Calculated properties

Formula; Case; Functional; Remark; Result
BH3 adsorbed on Ru(0001) precovered with 23.6 B per nm²; 1.02 nm² cell; optB88-vdW//rev-vdW-DF2; "the same calculation in rev-vdW-DF2 missed its lab check on clean surfaces; the surface itself rearranges; the layer rearranges into a lower form than its reference; the search may have missed a lower arrangement of the layer"; "adsorption energy E_ads (negative = bound) -1.81 eV; adsorption energy difference from the bare surface (positive if weaker) 0.95 eV"
MoF5 adsorbed on Si-terminated tetragonal MoSi2(112) precovered with 3.2 N(CH3)2 per nm²; 1.24 nm² cell; r2SCAN+rVV10//rev-vdW-DF2; "the same calculation in rev-vdW-DF2 missed its lab check on clean surfaces; an adsorbed state may be short-lived; it may split as it lands"; "adsorption energy E_ads (negative = bound) -3.32 eV; adsorption energy difference from the bare surface (positive if weaker) 0.09 eV"
Cl adatom on H-precovered, Si-terminated NiSi2(111) (7.8 H/nm²); A = 1.15 nm²; r2SCAN+rVV10//rev-vdW-DF2; the same calculation in rev-vdW-DF2 missed its lab check on clean surfaces; "adsorption energy E_ads (negative = bound) -3.16 eV; adsorption energy difference from the bare surface (positive if weaker) 0.52 eV"
IrCl3 adsorbed on the Ir(111) surface precovered with 4.8 × 10^14 C2H5/cm²; A = 1.03 nm²; optB88-vdW//rev-vdW-DF2; the same calculation in rev-vdW-DF2 missed its lab check on clean surfaces; adsorption energy E_ads (negative = bound) -3.52 eV
SiH4 on Si-terminated CoSi2(111) with 3.4 acac nm⁻² preadsorbed; 1.49 nm² cell, acac: acetylacetonate; RPBE//rev-vdW-DF2; "the same calculation in rev-vdW-DF2 missed its lab check on clean surfaces; the surface itself rearranges; the layer rearranges into a lower form than its reference; the layer has a lower arrangement that the search missed"; adsorption energy E_ads (negative = bound) 0.09 eV
SiH4 adsorbed on Co/Si-terminated CoSi(100) precovered with 1.9 (EtCp) per nm²; A = 1.56 nm²; r2SCAN+rVV10//rev-vdW-DF2; "the same calculation in rev-vdW-DF2 missed its lab check on clean surfaces; it may split as it lands; the slab's lower magnetic state isn't used"; adsorption energy E_ads (negative = bound) -1.38 eV